DFT results

In2GaAlSb4 (Pmm2)
functional: PET-MAD-S 1.6+D3(BJ) (machine-learned potential)
arithmetic mean of the Voigt and Reuss shear moduli: 22.96 GPa
Hill-averaged Young's modulus: 59.22 GPa
Poisson's ratio from the Hill-averaged bulk and shear moduli: 0.290
empirically predicted hardness HV: 3.467 GPa
longitudinal wave speed cL in a polycrystal: 3.803 km s⁻¹
aggregate shear-wave velocity VS: 2.069 km s⁻¹

cubic germanium telluride (Fm-3m, no. 225)
functional: SevenNet-0 (machine-learned potential)
K0: 59 GPa
measured: GeTe (R3m): bulk modulus = 49.9 GPa

Ag6RhIr (P-6m2, no. 187)
functional: r2SCAN meta-GGA
average DOS within approximately ±0.2 eV of the Fermi level: 0.776 states/eV per atom

TiWMoNbO8 (Pm, no. 6)
functional: DFT (PBE)
remark: doubtful: it includes the strain energy of another functional's geometry
formation energy: -2.28 eV atom⁻¹